Calculated properties

- LiBaSb (P6₃/mmc): HSE06 assured density-of-states mass of the electrons in HSE06 1.06 mₑ, least vertical distance from the electrons' band to the next, near its edge, in HSE06, up to 5 eV 0.38 eV, limited density-of-states mass of the electrons in HSE06 1.06 mₑ
- PbLa₂S₄ (I4̄2d): HSE06 assured density-of-states mass of the electrons in HSE06 1.04 mₑ, least vertical distance from the electrons' band to the next, near its edge, in HSE06, up to 5 eV 0.54 eV, limited density-of-states mass of the electrons in HSE06 1.04 mₑ